First-principles data

Compound & Space group & Method & Remark & Enthalpy of formation [eV/atom] \\
\hline
In4I2BrCl & Cm & r2SCAN meta-GGA & doubtful: it includes the strain energy of another functional's geometry & -0.72 \\